Formula, Symmetry, Case, Method, Remark, Result, observed
RuPt3Al4, P4/mmm, -, DFT (LDA), -, D(E) averaged from about 0.2 eV below to about 0.2 eV above EF 0.264 states/eV per atom, -
BaPdZn3, Pm-3m, under an applied pressure of 4 GPa, DFT (LDA), -, D(E) averaged from about 0.2 eV below to about 0.2 eV above EF 0.538 states/eV per atom, -
Cu, Fm-3m, +3% uniaxial strain along [001], HLE17, -, D(E) averaged from about 0.2 eV below to about 0.2 eV above EF 0.252 states/eV per atom; mean magnitude of the group velocity on the Fermi surface 13.12 10⁵ m/s, -
Ta2W5, C2/m, +3% biaxial strain parallel to (001), DFT-PBEsol, -, D(E) averaged from about 0.2 eV below to about 0.2 eV above EF 0.428 states/eV per atom; strain energy Es 41.74 meV per atom; mean in-plane stress σ∥ (positive = tensile) 13.31 GPa, -
trimanganese silicide (Mn3Si), Fm-3m, +0.5% uniaxial strain parallel to [111], DFT (LDA), -, "D(E) averaged from about 0.2 eV below to about 0.2 eV above EF 1.220 states/eV per atom; mean magnitude of the group velocity on the Fermi surface 1.721 10⁵ m/s; spin polarization near the Fermi level 46.19 %; max. atomic spin moment ms 1.629 μ_B; strain energy Es 0.305 meV per atom; uniaxial stress (+ tensile, − compressive) 1.769 GPa", "unstrained Mn3Si (D0_3, Fm-3m): ordered moment 0.19 μB (for Mn, 4.2 K, B/D sites)"
ZrNi2Sn, P63/mmc, -, SCAN, -, D(E) averaged from about 0.2 eV below to about 0.2 eV above EF 0.642 states/eV per atom, -
HfFe4Zr, F-43m, -, hybrid DFT (HSE06), -, D(E) averaged from about 0.2 eV below to about 0.2 eV above EF 0.378 states/eV per atom; spin polarization near the Fermi level 21.62 %; max. atomic spin moment ms 2.761 μ_B, -
Rh8Cu, I4/mmm, at 4 GPa, MS2, -, D(E) averaged from about 0.2 eV below to about 0.2 eV above EF 1.545 states/eV per atom, -
ZnIr2Ge, Fm-3m, -, DFT-PBEsol, -, D(E) averaged from about 0.2 eV below to about 0.2 eV above EF 0.413 states/eV per atom; Voigt–Reuss–Hill shear modulus 48.42 GPa; isotropic Young's modulus in the Voigt–Reuss–Hill (VRH) scheme 136.3 GPa; elastic stiffness coefficient c11 280.9 GPa; elastic stiffness coefficient c12 227.5 GPa; elastic stiffness coefficient c44 72.09 GPa, -
Nb3CoNi2Si3, P3m1, -, MN15-L, -, D(E) averaged from about 0.2 eV below to about 0.2 eV above EF 0.458 states/eV per atom, -
BaRh2Sn, Pmmn, -, LDA+SOC, -, D(E) averaged from about 0.2 eV below to about 0.2 eV above EF 0.544 states/eV per atom; ΔE (vs. R-3m phase) 18.30 meV per atom, -
Ag2AuIn, P4/mmm, -, AM05, -, D(E) averaged from about 0.2 eV below to about 0.2 eV above EF 0.279 states/eV per atom; mean magnitude of the group velocity on the Fermi surface 12.57 10⁵ m/s, -
Mg2PdAl, P4/mmm, -2.4% uniaxial strain parallel to [100], hybrid DFT (HSE06), -, D(E) averaged from about 0.2 eV below to about 0.2 eV above EF 0.276 states/eV per atom; mean magnitude of the group velocity on the Fermi surface 11.21 10⁵ m/s, -
MnZn, P4/mmm, -, WC, -, D(E) averaged from about 0.2 eV below to about 0.2 eV above EF 0.790 states/eV per atom; mean magnitude of the group velocity on the Fermi surface 3.486 10⁵ m/s; spin polarization near the Fermi level -58.09 %; max. atomic spin moment ms 3.154 μ_B, "Mn0.50Zn0.50 (alloy, β1, CsCl type, Pm-3m): ordered moment 3.4 μB (for Mn, canted, total Mn moment, neutron diffraction)"
Ca2Au2Cd3, C2/m, on the lattice of Ca2Au2Ag3, DFT (r2SCAN), -, D(E) averaged from about 0.2 eV below to about 0.2 eV above EF 0.405 states/eV per atom, -
Mg2In6N, Fm-3m, -, rMS-RPBEl, doubtful, D(E) averaged from about 0.2 eV below to about 0.2 eV above EF 0.332 states/eV per atom, -
A15 Mo3Pt, Pm-3n, under an applied pressure of 5 GPa, AM05, -, D(E) averaged from about 0.2 eV below to about 0.2 eV above EF 0.988 states/eV per atom, -
dihafnium nitride (Hf2N), I41/amd, -, DFT (LDA), -, D(E) averaged from about 0.2 eV below to about 0.2 eV above EF 0.406 states/eV per atom, -
Ni8Mg, I4/mmm, -, PBEsol+SOC, -, D(E) averaged from about 0.2 eV below to about 0.2 eV above EF 1.578 states/eV per atom; max. atomic spin moment ms 0.495 μ_B; largest magnitude of the atomic orbital moment μL 0.040 μ_B, -
plutonium diselenide (PuSe2), P4/nmm, +0.5% biaxial strain parallel to (001), DFT-PBEsol, -, D(E) averaged from about 0.2 eV below to about 0.2 eV above EF 2.113 states/eV per atom; spin polarization near the Fermi level 92.91 %; max. atomic spin moment ms 4.780 μ_B; strain energy Es 0.636 meV per atom; mean in-plane stress σ∥ (positive = tensile) 0.898 GPa, -
MnFeSi2, Fm-3m, -, DFT-PBEsol, -, D(E) averaged from about 0.2 eV below to about 0.2 eV above EF 0.766 states/eV per atom; mean magnitude of the group velocity on the Fermi surface 3.290 10⁵ m/s; Voigt–Reuss–Hill shear modulus 123.5 GPa; isotropic Young's modulus in the Voigt–Reuss–Hill (VRH) scheme 319.1 GPa; elastic stiffness coefficient c11 419.2 GPa; elastic stiffness coefficient c12 173.7 GPa, -
Au2CuSn4, R-3m, -, BEEF-vdW, -, D(E) averaged from about 0.2 eV below to about 0.2 eV above EF 0.434 states/eV per atom, -
TiPd3, Pmmn, +1.5% biaxial strain parallel to (001), SOGGA, "doubtful: the average over energy may be far from the value at the Fermi level itself, and can even change the other way", D(E) averaged from about 0.2 eV below to about 0.2 eV above EF 0.507 states/eV per atom, -
Ti4TaC5, I4/m, -, DFT (r2SCAN), -, D(E) averaged from about 0.2 eV below to about 0.2 eV above EF 0.199 states/eV per atom, -
V7Mo2, C2/m, at 2 GPa, DFT (LDA), -, D(E) averaged from about 0.2 eV below to about 0.2 eV above EF 1.351 states/eV per atom, -
D022-TiNi3, -, -, optB88-vdW, -, D(E) averaged from about 0.2 eV below to about 0.2 eV above EF 0.748 states/eV per atom; mean magnitude of the group velocity on the Fermi surface 2.303 10⁵ m/s, -
TiMoReS6, P3m1, at 2 GPa, hybrid DFT (HSE06), -, D(E) averaged from about 0.2 eV below to about 0.2 eV above EF 0.207 states/eV per atom; spin polarization near the Fermi level 75.69 %; max. atomic spin moment ms 0.645 μ_B, -
Pt3Ni5, P4/mmm, -, optB88-vdW+SOC, -, D(E) averaged from about 0.2 eV below to about 0.2 eV above EF 1.588 states/eV per atom; max. atomic spin moment ms 0.613 μ_B; largest magnitude of the atomic orbital moment μL 0.057 μ_B, -
Co7Sn, Fm-3m, keeping the Pd7Sn lattice, DFT-PBEsol, -, D(E) averaged from about 0.2 eV below to about 0.2 eV above EF 1.906 states/eV per atom; spin polarization near the Fermi level -75.79 %; max. atomic spin moment ms 1.936 μ_B, -
infinite-layer CaCuO2, -, -, r2SCAN+SOC, -, D(E) averaged from about 0.2 eV below to about 0.2 eV above EF 0.174 states/eV per atom, -
CoCu3, Pm-3m, -, DFT-PBEsol, -, D(E) averaged from about 0.2 eV below to about 0.2 eV above EF 1.206 states/eV per atom; mean magnitude of the group velocity on the Fermi surface 1.967 10⁵ m/s; spin polarization near the Fermi level -67.81 %; Voigt–Reuss–Hill shear modulus 60.32 GPa; isotropic Young's modulus in the Voigt–Reuss–Hill (VRH) scheme 162.7 GPa; elastic stiffness coefficient c11 215.4 GPa, -
GeSi7C2, Imm2, +0.75% shear strain between [010] and [001], r2SCAN+SOC, -, D(E) averaged from about 0.2 eV below to about 0.2 eV above EF 0.051 states/eV per atom, -